DFT results

RuSbS (space group P2₁/c)
functional: PBE
V/N: 18.8 A^3/atom

Co₅Mo₇N₁₂ (space group P3̄1m)
functional: r2SCAN
mass density: 8.13 g cm⁻³
cohesive energy (E_coh): 5.39 eV atom⁻¹
DOS(E_F): 0.107 per eV per atom